Relaxed structures from a DFT study of interstitial F at the As core of the perfect 60° dislocation in GaAs (F-43m)

They can include metastable forms and reference structures, such as a clean host or a free molecule. Learned potentials proposed many of the starting structures, and made any amorphous part.

The defect in the dipole's cell (As288FGa288, charge -1), relaxed in r2SCAN:
577
Lattice="18.9511 -19.7375 -0.8986 22.6495 19.7375 0.508 0 0 16.0337" pbc="T T T"
As 24.819 -0.428 -0.225
As 23.016 -3.705 0.011
Ga 18.343 -2.878 0.004
Ga 25.324 -2.866 0.011
Ga 23.183 -6.167 0.142
As 16.105 -3.752 0.092
As 20.646 -16.859 0.202
Ga 23.02 -16.019 0.203
As 23.188 -13.554 0.232
As 25.606 -10.267 0.231
Ga 20.929 -9.45 0.22
As 20.876 -6.99 0.163
As 27.959 -6.913 0.208
Ga 16.274 -6.198 0.228
As 30.343 -3.431 0.181
Ga 16.125 -16.043 0.261
As 16.281 -13.59 0.322
Ga 25.549 -12.754 0.257
Ga 18.58 -12.741 0.261
As 18.625 -10.285 0.265
Ga 27.952 -9.426 0.278
Ga 30.302 -5.979 0.283
Ga 14.079 -9.516 0.384
As 14.033 -7.099 0.397
As 11.786 -10.297 0.511
Ga 11.659 -3.164 0.481
Ga 32.878 -2.736 0.498
Ga 9.477 -6.34 0.611
As 7.169 -7.042 0.719
As 9.424 -3.94 0.714
As 40.437 -0.438 0.657
As 33.521 -0.317 0.723
Ga 35.923 0.441 0.676
As 36.467 2.865 0.831
Ga 5.178 -2.85 0.871
As 5.793 -0.436 1.041
Ga 1.2 0.443 1.044
Ga 32.134 3.96 1.007
Ga 34.441 7.033 0.959
F 11.516 -1.416 1.079
Ga 8.243 0.404 1.109
As 8.841 2.805 1.14
As 32.129 6.351 1.062
As 29.896 3.111 1.161
Ga 29.817 10.284 1.163
Ga 11.364 3.523 1.344
As 11.318 6.047 1.274
Ga 13.662 6.946 1.35
Ga 27.563 7.081 1.25
As 13.662 9.46 1.287
As 27.524 9.502 1.262
Ga 25.333 13.593 1.341
Ga 25.451 3.744 1.415
As 18.408 6.154 1.421
As 25.316 6.191 1.358
Ga 20.714 6.984 1.413
As 20.672 9.445 1.383
Ga 16.007 10.281 1.359
Ga 22.976 10.283 1.356
As 23.031 12.74 1.381
As 16.068 12.766 1.36
Ga 18.426 13.561 1.401
As 25.51 16.047 1.416
As 14.376 -0.536 1.532
As 16.258 2.839 1.494
As 23.214 2.863 1.513
Ga 18.563 3.688 1.511
As 18.627 16.023 1.458
Ga 20.996 16.864 1.467
Ga 16.626 0.383 1.654
Ga 23.619 0.423 1.739
As 21.361 -0.437 1.758
As 28.271 -0.354 1.778
As 19.521 -3.713 2.029
Ga 21.798 -2.877 1.987
Ga 30.279 0.886 2.037
As 26.606 -3.651 2.057
Ga 14.913 -2.931 2.065
Ga 28.955 -2.761 2.121
Ga 19.535 -16.022 2.214
Ga 22.038 -12.73 2.237
As 22.093 -10.266 2.226
Ga 24.423 -9.446 2.226
As 17.425 -7.013 2.232
As 24.39 -6.972 2.162
Ga 19.702 -6.168 2.16
Ga 26.717 -6.128 2.188
As 17.204 -16.889 2.251
As 19.71 -13.563 2.257
Ga 15.183 -12.748 2.342
As 29.119 -10.301 2.304
Ga 17.484 -9.462 2.275
As 31.479 -6.879 2.317
As 15.207 -10.316 2.376
Ga 12.899 -6.351 2.435
As 12.789 -3.961 2.442
Ga 10.631 -9.522 2.532
Ga 33.857 -6.115 2.46
As 34.023 -3.636 2.507
As 10.609 -7.12 2.589
Ga 36.454 -2.862 2.569
As 36.985 -0.433 2.669
Ga 39.359 0.415 2.669
Ga 6.078 -6.204 2.751
Ga 8.463 -3.077 2.797
Ga 32.572 0.717 2.766
As 6.164 -3.77 2.851
Ga 35.459 3.779 2.856
As 35.539 6.204 2.941
As 2.305 -0.414 3.026
Ga 4.693 0.435 3.046
As 33.169 3.076 2.979
As 9.108 -0.726 3.094
As 5.211 2.868 3.096
Ga 30.993 7.109 3.09
As 30.962 9.512 3.145
Ga 7.648 3.641 3.15
Ga 28.764 3.905 3.181
As 7.76 6.127 3.167
As 28.714 6.314 3.238
Ga 10.136 6.917 3.26
Ga 12.491 10.335 3.272
Ga 26.395 10.31 3.282
As 26.43 12.747 3.327
As 12.678 2.716 3.353
As 26.598 2.915 3.423
As 14.883 6.131 3.375
As 21.884 6.161 3.421
Ga 17.211 6.973 3.412
Ga 24.163 7.008 3.366
As 17.184 9.447 3.371
As 24.116 9.458 3.351
Ga 19.512 10.267 3.388
As 19.576 12.732 3.401
Ga 21.903 13.567 3.395
Ga 24.437 16.894 3.435
Ga 13.155 0.242 3.466
As 19.768 2.859 3.537
Ga 14.994 3.649 3.456
Ga 22.043 3.704 3.503
As 22.104 16.024 3.458
As 17.871 -0.444 3.712
Ga 20.14 0.411 3.714
Ga 27.045 0.498 3.733
As 24.818 -0.428 3.782
As 23.015 -3.704 4.019
Ga 18.333 -2.874 4.008
Ga 25.323 -2.865 4.019
Ga 23.183 -6.165 4.15
As 16.095 -3.744 4.092
As 20.648 -16.859 4.207
Ga 23.023 -16.024 4.204
As 23.189 -13.557 4.239
As 25.606 -10.269 4.241
Ga 20.928 -9.448 4.228
As 20.876 -6.989 4.171
As 27.958 -6.913 4.217
Ga 16.269 -6.19 4.233
As 30.343 -3.431 4.19
Ga 16.124 -16.045 4.267
As 16.281 -13.594 4.329
Ga 25.55 -12.756 4.266
Ga 18.579 -12.74 4.268
As 18.625 -10.284 4.272
Ga 27.952 -9.426 4.289
Ga 30.302 -5.979 4.292
Ga 14.079 -9.52 4.402
As 14.034 -7.105 4.421
Ga 11.663 -3.048 4.414
As 11.172 -0.67 4.424
As 11.782 -10.291 4.514
Ga 32.877 -2.737 4.506
Ga 9.474 -6.371 4.628
As 7.163 -7.051 4.73
As 40.447 -0.438 4.658
As 33.518 -0.318 4.73
Ga 35.919 0.441 4.681
As 9.476 -3.986 4.75
As 36.465 2.864 4.838
Ga 5.17 -2.854 4.881
Ga 1.217 0.442 5.036
Ga 32.134 3.96 5.016
Ga 34.44 7.038 4.965
As 5.734 -0.442 5.066
Ga 8.158 0.345 5.066
As 8.827 2.755 5.15
As 32.128 6.352 5.07
As 29.897 3.111 5.17
Ga 29.814 10.277 5.172
Ga 11.36 3.467 5.312
As 11.318 6.014 5.277
Ga 27.561 7.077 5.259
As 13.66 9.453 5.295
As 27.522 9.498 5.271
Ga 25.332 13.592 5.348
Ga 25.449 3.742 5.423
As 18.408 6.155 5.429
As 25.313 6.188 5.366
Ga 13.654 6.936 5.355
Ga 20.714 6.984 5.421
As 20.672 9.445 5.391
Ga 16.005 10.278 5.367
Ga 22.976 10.282 5.363
As 23.031 12.739 5.389
As 16.067 12.763 5.367
Ga 18.425 13.56 5.408
As 25.505 16.043 5.424
As 16.257 2.839 5.497
As 23.212 2.862 5.521
Ga 18.559 3.691 5.518
As 18.628 16.022 5.464
Ga 20.998 16.865 5.471
As 14.448 -0.534 5.594
Ga 16.68 0.392 5.69
Ga 23.611 0.421 5.742
As 21.351 -0.438 5.758
As 28.272 -0.354 5.785
As 19.519 -3.714 6.032
Ga 21.795 -2.876 5.994
Ga 30.28 0.886 6.046
As 26.605 -3.65 6.065
Ga 14.936 -2.925 6.087
Ga 28.954 -2.761 6.13
Ga 19.532 -16.021 6.217
Ga 22.036 -12.729 6.241
As 22.092 -10.264 6.233
Ga 24.422 -9.444 6.232
As 17.424 -7.011 6.236
As 24.389 -6.971 6.169
Ga 19.702 -6.169 6.167
Ga 26.717 -6.127 6.196
As 17.203 -16.889 6.257
As 19.709 -13.563 6.263
As 29.12 -10.312 6.31
Ga 17.485 -9.461 6.282
As 31.478 -6.882 6.325
Ga 15.186 -12.757 6.35
As 15.213 -10.328 6.382
Ga 12.875 -6.288 6.42
As 12.761 -3.875 6.401
Ga 10.639 -9.528 6.546
Ga 33.855 -6.116 6.467
As 34.021 -3.637 6.514
As 10.613 -7.127 6.605
Ga 36.451 -2.863 6.574
As 36.982 -0.434 6.672
Ga 39.354 0.416 6.665
Ga 6.074 -6.209 6.759
Ga 8.461 -3.09 6.798
Ga 32.573 0.716 6.776
As 6.161 -3.776 6.859
Ga 35.459 3.779 6.864
As 35.538 6.204 6.947
As 2.279 -0.414 7.041
As 33.169 3.076 6.987
As 9.062 -0.726 7.117
Ga 4.654 0.441 7.059
As 5.201 2.867 7.106
Ga 7.644 3.627 7.145
Ga 30.994 7.11 7.098
Ga 28.764 3.905 7.189
As 7.759 6.116 7.174
As 28.714 6.315 7.246
As 30.965 9.513 7.153
Ga 10.138 6.9 7.259
Ga 12.489 10.331 7.279
Ga 26.393 10.307 7.291
As 26.426 12.744 7.336
As 12.674 2.711 7.354
As 26.599 2.914 7.431
As 14.88 6.126 7.382
As 21.884 6.161 7.429
Ga 17.209 6.97 7.42
Ga 24.163 7.007 7.375
As 17.182 9.445 7.379
As 24.114 9.457 7.359
Ga 19.51 10.265 7.395
As 19.573 12.73 7.408
Ga 21.9 13.565 7.402
Ga 24.429 16.892 7.441
Ga 13.149 0.251 7.484
As 19.768 2.86 7.544
Ga 14.994 3.643 7.461
Ga 22.043 3.704 7.512
As 22.098 16.022 7.465
As 17.898 -0.444 7.737
Ga 20.16 0.414 7.731
Ga 27.044 0.496 7.738
As 24.817 -0.428 7.786
As 23.015 -3.704 8.026
Ga 18.342 -2.878 8.016
Ga 25.322 -2.865 8.027
As 16.105 -3.75 8.107
As 20.639 -16.858 8.212
Ga 23.011 -16.014 8.206
As 23.185 -13.551 8.244
As 25.605 -10.266 8.245
Ga 20.928 -9.45 8.236
As 20.876 -6.989 8.179
As 27.959 -6.914 8.224
Ga 16.273 -6.195 8.242
Ga 23.183 -6.166 8.158
As 30.344 -3.432 8.197
Ga 16.126 -16.047 8.278
As 16.282 -13.595 8.341
Ga 25.547 -12.753 8.265
Ga 18.58 -12.742 8.277
As 18.625 -10.285 8.281
Ga 27.952 -9.429 8.293
Ga 30.302 -5.979 8.3
Ga 14.077 -9.517 8.393
As 14.03 -7.099 8.388
Ga 11.652 -3.049 8.417
As 11.149 -0.674 8.432
As 11.785 -10.298 8.526
Ga 32.878 -2.736 8.515
Ga 9.472 -6.378 8.639
As 7.16 -7.056 8.739
As 40.42 -0.439 8.662
As 33.523 -0.318 8.739
Ga 35.926 0.441 8.69
As 9.47 -3.991 8.759
As 36.467 2.865 8.847
Ga 5.158 -2.859 8.883
Ga 1.173 0.448 9.035
Ga 32.134 3.959 9.024
Ga 34.442 7.032 8.975
As 5.695 -0.441 9.076
Ga 8.115 0.348 9.078
As 32.129 6.35 9.077
As 8.812 2.749 9.159
As 29.897 3.11 9.178
Ga 29.813 10.273 9.18
Ga 11.348 3.455 9.312
As 11.316 6.005 9.286
Ga 27.561 7.076 9.267
As 13.658 9.45 9.302
As 27.521 9.496 9.279
Ga 25.45 3.742 9.431
As 18.407 6.153 9.437
As 25.314 6.188 9.374
Ga 13.652 6.933 9.361
Ga 20.713 6.983 9.429
As 20.67 9.444 9.399
Ga 16.003 10.276 9.374
Ga 22.973 10.28 9.371
As 23.026 12.737 9.397
As 16.064 12.761 9.375
Ga 18.422 13.558 9.415
Ga 25.327 13.587 9.356
As 25.496 16.039 9.43
As 16.255 2.837 9.506
As 23.213 2.862 9.529
Ga 18.56 3.688 9.526
As 18.62 16.021 9.471
Ga 20.987 16.862 9.476
As 14.436 -0.536 9.619
Ga 16.679 0.388 9.696
As 21.366 -0.438 9.771
As 28.271 -0.355 9.793
Ga 23.622 0.422 9.752
As 19.522 -3.714 10.043
Ga 21.799 -2.878 10.003
As 26.606 -3.651 10.073
Ga 14.949 -2.929 10.101
Ga 28.955 -2.762 10.137
Ga 30.28 0.884 10.052
Ga 19.534 -16.024 10.229
As 22.093 -10.266 10.242
Ga 24.422 -9.446 10.24
As 17.424 -7.013 10.246
As 24.39 -6.972 10.177
Ga 19.703 -6.169 10.176
Ga 26.717 -6.128 10.203
As 17.205 -16.891 10.269
As 19.71 -13.565 10.273
Ga 22.037 -12.731 10.252
As 29.119 -10.31 10.316
Ga 17.485 -9.462 10.291
As 31.479 -6.881 10.333
Ga 15.183 -12.747 10.357
As 15.206 -10.314 10.387
Ga 12.889 -6.341 10.406
As 12.793 -3.937 10.357
Ga 33.856 -6.116 10.476
As 34.023 -3.637 10.523
Ga 10.636 -9.535 10.555
As 10.612 -7.134 10.615
Ga 36.453 -2.863 10.585
As 36.985 -0.434 10.685
Ga 39.359 0.414 10.686
Ga 6.068 -6.22 10.766
Ga 8.44 -3.118 10.801
Ga 32.574 0.716 10.783
As 6.14 -3.786 10.864
Ga 35.46 3.778 10.873
As 2.226 -0.412 11.035
Ga 4.571 0.46 11.031
As 33.169 3.076 10.996
As 35.539 6.203 10.957
As 5.184 2.873 11.105
Ga 7.626 3.645 11.142
Ga 30.993 7.105 11.106
As 8.928 -0.721 11.167
Ga 28.764 3.903 11.197
As 7.752 6.128 11.175
As 30.963 9.507 11.161
As 28.714 6.312 11.254
Ga 10.133 6.904 11.261
Ga 12.489 10.331 11.286
Ga 26.391 10.303 11.299
As 26.42 12.739 11.344
As 12.672 2.745 11.386
As 26.598 2.913 11.44
As 14.882 6.135 11.39
As 21.884 6.161 11.437
Ga 17.212 6.974 11.428
Ga 24.163 7.006 11.383
As 17.182 9.447 11.387
As 24.112 9.455 11.368
Ga 19.51 10.266 11.403
As 19.57 12.729 11.417
Ga 21.895 13.563 11.41
Ga 24.41 16.889 11.442
Ga 15.009 3.659 11.476
Ga 22.045 3.705 11.52
As 22.085 16.021 11.471
Ga 13.298 0.352 11.566
As 19.77 2.861 11.553
As 17.91 -0.441 11.741
Ga 20.17 0.416 11.737
Ga 27.046 0.496 11.748
As 24.819 -0.429 11.799
As 23.016 -3.705 12.036
Ga 18.347 -2.875 12.028
Ga 25.324 -2.866 12.035
As 16.108 -3.751 12.118
As 11.215 -0.838 12.111
As 20.643 -16.859 12.227
Ga 23.016 -16.02 12.223
Ga 20.929 -9.451 12.245
As 20.876 -6.99 12.188
As 27.959 -6.914 12.232
Ga 23.183 -6.167 12.166
As 30.344 -3.432 12.206
Ga 16.125 -16.044 12.286
As 16.281 -13.592 12.346
As 23.187 -13.555 12.256
Ga 25.548 -12.754 12.277
Ga 18.58 -12.742 12.286
As 18.625 -10.286 12.289
As 25.605 -10.267 12.255
Ga 27.952 -9.428 12.3
Ga 16.272 -6.198 12.252
Ga 30.302 -5.979 12.308
Ga 14.076 -9.509 12.408
As 14.026 -7.089 12.409
Ga 11.673 -3.234 12.389
As 11.785 -10.295 12.537
Ga 32.879 -2.737 12.523
As 7.155 -7.064 12.746
Ga 9.468 -6.394 12.653
As 40.435 -0.439 12.684
As 33.521 -0.318 12.748
Ga 35.924 0.44 12.7
As 9.442 -4.004 12.77
Ga 5.13 -2.866 12.882
As 36.467 2.864 12.856
As 5.582 -0.427 13.035
Ga 32.134 3.96 13.033
Ga 34.442 7.034 12.985
Ga 1.197 0.445 13.07
Ga 7.917 0.413 13.07
As 32.129 6.352 13.087
As 8.78 2.762 13.15
As 29.897 3.112 13.187
Ga 29.811 10.265 13.188
Ga 11.331 3.477 13.346
As 11.31 6.019 13.293
Ga 27.56 7.073 13.275
As 13.659 9.454 13.311
As 27.518 9.493 13.287
Ga 25.45 3.74 13.44
As 18.41 6.16 13.446
As 25.313 6.186 13.383
Ga 13.653 6.937 13.373
Ga 20.716 6.986 13.438
As 20.67 9.446 13.408
Ga 16.004 10.278 13.384
Ga 22.973 10.28 13.38
As 23.022 12.736 13.405
As 16.066 12.763 13.384
Ga 18.424 13.56 13.426
Ga 25.321 13.586 13.363
As 25.474 16.039 13.433
As 16.264 2.85 13.52
As 23.213 2.861 13.538
Ga 18.568 3.698 13.536
As 18.625 16.022 13.483
Ga 20.994 16.864 13.492
As 14.482 -0.499 13.657
Ga 16.722 0.409 13.705
As 21.362 -0.438 13.783
As 28.272 -0.354 13.803
Ga 23.62 0.421 13.763
Ga 21.8 -2.878 14.013
As 19.523 -3.715 14.054
As 26.606 -3.651 14.082
Ga 14.954 -2.922 14.102
Ga 28.955 -2.761 14.145
Ga 30.28 0.886 14.062
Ga 19.535 -16.023 14.241
As 24.39 -6.972 14.186
Ga 19.703 -6.171 14.185
Ga 26.717 -6.128 14.212
As 17.204 -16.888 14.277
As 19.71 -13.564 14.283
Ga 22.038 -12.731 14.262
As 22.093 -10.266 14.251
As 29.12 -10.303 14.326
Ga 17.486 -9.464 14.299
Ga 24.423 -9.446 14.25
As 17.424 -7.015 14.255
As 31.479 -6.879 14.342
Ga 15.184 -12.749 14.365
As 15.207 -10.316 14.396
Ga 12.906 -6.31 14.443
As 12.792 -3.895 14.439
Ga 33.857 -6.115 14.485
As 34.023 -3.636 14.532
Ga 10.64 -9.525 14.566
As 10.627 -7.122 14.626
Ga 36.454 -2.862 14.595
As 11.143 -0.919 14.571
As 36.985 -0.433 14.695
Ga 39.358 0.416 14.696
Ga 6.061 -6.226 14.772
Ga 8.393 -3.071 14.782
Ga 32.573 0.716 14.792
As 6.114 -3.794 14.86
Ga 35.46 3.778 14.882
As 8.815 -0.659 15.021
As 33.17 3.076 15.004
As 35.539 6.203 14.966
As 2.276 -0.413 15.07
Ga 4.649 0.448 15.106
As 5.199 2.873 15.125
Ga 30.995 7.111 15.116
Ga 7.635 3.644 15.159
Ga 28.765 3.906 15.206
As 7.756 6.129 15.19
As 30.967 9.515 15.171
As 28.715 6.316 15.263
Ga 10.134 6.913 15.274
Ga 12.491 10.334 15.296
Ga 26.389 10.301 15.307
As 12.66 2.78 15.41
As 26.599 2.915 15.449
As 14.884 6.137 15.399
As 21.884 6.16 15.446
Ga 17.214 6.976 15.438
Ga 24.162 7.005 15.392
As 17.184 9.45 15.396
As 24.11 9.454 15.376
Ga 19.512 10.268 15.413
As 19.574 12.732 15.427
As 26.415 12.736 15.351
Ga 21.901 13.565 15.422
Ga 13.085 0.351 15.492
Ga 15.012 3.659 15.494
Ga 22.046 3.704 15.529
As 22.098 16.023 15.485
Ga 24.427 16.892 15.465
As 19.771 2.861 15.562
As 17.903 -0.442 15.759
Ga 20.164 0.415 15.752
Ga 27.046 0.497 15.757
